According to r²SCAN+rVV10, Ba2Cd2As3 in C2/m has a net magnetic moment μ of 0.00 μB/atom.